First-principles data

BeCN2 (I-4m2, tetragonal); an optimally tuned hybrid; calculated band gap 6.27 eV
Zn2TeS (Cm); DD-RSH-CAM with spin-orbit coupling; calculated band gap 2.48 eV; vs experiment: ZnS0.5Te0.5 (alloy): band gap 2.36 eV
double perovskite Ba2InSbO6; DD-RSH-CAM with spin-orbit coupling; calculated band gap 4.00 eV
KAlSb4 (Pnma), start: r²SCAN; GW (G0W0@r2SCAN); calculated band gap 0.88 eV
Na3InO3 (P-1); HSE06; calculated band gap 3.05 eV
zincblende cobalt monoxide; HSE06; calculated band gap 2.36 eV
Zn2BeO3 (Cmc21, orthorhombic); DD-r2SCANH with spin-orbit coupling; calculated band gap 5.25 eV
BaAs2 (Pc, monoclinic); DD-RSH-CAM with spin-orbit coupling; calculated band gap 0.85 eV